Calculations on Sn2F4(s) (molecules joined by long bonds, space group C2/c, 4 formula units per primitive cell) with rev-vdW-DF2 yield a mean r(Sn–F) of 2.172 angstrom, a nearest F–F distance between neighbouring molecules of 2.73 angstrom and a shortest intermolecular d(Sn···F) of 2.32 angstrom.